Computed values

* CsK₂ in P6₃/mmc, #194, ε_biax = -2% in the (0001) plane: MACE-MPA-0 (machine-learned potential) E_strained − E_unstrained 2.004 meV atom⁻¹, mean in-plane normal stress in the tension-positive convention -0.183 GPa
* ordered MoS₀.₅Se₁.₅ in P3̄m1, #164, ε_biax = +1.5% in the (0001) plane: r2SCAN+rVV10 mh* (harmonic average over directions) 0.864 m0